Simulation summary

## Sn-doped antipolar orthorhombic Pbca ZrO<sub>2</sub> with 6.25% of the cation sites occupied by Sn, stress-free, one quasi-random Zr30Sn2O64 cell
r²SCAN+rVV10 results
remark: not checked against measurements
relative energy with respect to the ferroelectric Pca2_1 phase: -12.5 meV per formula unit

## wurtzite BeO (P63mc), H on O's site
r²SCAN results
remark: this charge state isn't settled; may be far off, from a poor partition
Bader charge of the H atom in charge state -3: -1.04 e

## amorphous-phase InGaZnO<sub>4</sub>, O atom (neighbours Ga at 1.92 Å (which has 4 O), Ga at 1.94 Å (4 O), Zn at 1.99 Å (5 O), In at 2.28 Å (6 O); 2.47 Å from the defect) at an O vacancy (charge +2; the missing O was bonded to 2 In and 1 Ga; nearest metals Ga at 2.4 Å, In at 2.5 Å, In at 2.5 Å, Ga at 3.0 Å and Zn at 3.1 Å), 1 eV broadening, energy scale calibrated to ZnO's measured peak
r²SCAN with a full core hole results
remark: such values missed their lab check; a learned potential made the glass
oxygen K-edge XAS onset (0.25 Mb cross-section threshold): 532.67 eV
O K-edge XAS centroid (528–548 eV): 538.91 eV
energy position of peak 1 of 3 in the O K-edge X-ray absorption near-edge structure: 535.0 eV
photon energy of O K-edge absorption peak 2 of 3: 539.0 eV
photon energy at the 3rd of 3 O K-edge absorption maxima: 546.6 eV

## wurtzite ZnO, lanthanum dopant on a zinc site
DD-RSH-CAM results
remark: a further charge may be stable; this method missed its lab check
highest thermodynamically stable charge state: 1 e
lower end of the stable charge-state range: 0.00 e

## Al/V co-substituted rutile TiO<sub>2</sub> (1 Al and 1 V per 16 f.u., each replacing one Ti), lowest arrangement found, stress-free, space group Cm
r²SCAN+rVV10 results
remark: not checked against measurements
largest deviation of O from its ideal lattice site: 0.11 Å

## Cu adatom on Al-terminated θ-CuAl2(110), top atoms shifted to the lowest form found in the cut's own cell
r²SCAN results
remark: not checked against measurements
attempt frequency ν<sub>0</sub> (Vineyard) across [1-11]: 2.5 THz
absolute value of the imaginary vibrational frequency at the transition state, across [1-11]: 1.3 THz

## the gas-phase dissociative electron attachment e⁻ + ReMe3 → ReMe2 + CH3⁻
ωB97M-V//ωB97X-D3(BJ) results
remark: not checked against measurements
thermochemical reaction threshold ΔE(0 K): 2.48 eV

## clean W(110), reaction [C4H11O3P]* + Mo(CO)6 → [C4H11O3P]Mo(CO)5* + CO at a full inhibitor layer of butylphosphonic acid (bound by BuPO3H2 → PC4H10O3* + ½ H2; 5.4 per nm²), 1.48 nm² cell
optB88-vdW//r²SCAN+rVV10 results
remark: not checked against measurements; from a constrained structure, not a true saddle
TS energy relative to separated reactants: 4.87 eV
activation barrier from the adsorbed state: 5.55 eV

## zinc-blende GaAs (F-43m, #216), hydrogen interstitial, charge -1, C3v symmetry, local vibrational mode: the 2nd highest of 2, a bend or wag of H across its bond to Ga, 2-fold degenerate
r²SCAN results
Δω<sub>harm</sub> (H→D at the defect): -218.4 1/cm
harmonic isotopic frequency ratio ω_H/ω<sub>D</sub> (D substituted for the H atom of the defect): 1.406

## gas-phase dissociative electron attachment e⁻ + GaMe(OH) → Ga(OH) + CH3⁻
r²SCAN-D4//ωB97X-D3(BJ) results
remark: not checked against measurements
thermochemical reaction threshold ΔE(0 K): 1.05 eV

## amorphous In-Zn oxide (In:Zn = 1:1), O atom (bonded to 3 In and 1 Zn at 2.02 to 2.31 Å), defect-free, quenched sample 2
HSE06 on r²SCAN geometries results
remark: such values missed their lab check; a learned potential made the glass
C_Q(¹⁷O): -1.95 MHz

## clean TiN(100) surface, ordered monolayer of the carboxylic acid C3H6O2 (R-COOH → RCOO* + ½ H2, R = ethyl), 4.48 molecules per nm², 2 per cell
rev-vdW-DF2 results
remark: this kind of calculation missed its lab check; such changes were mostly too negative
work function shift ΔΦ on coating: 0.11 eV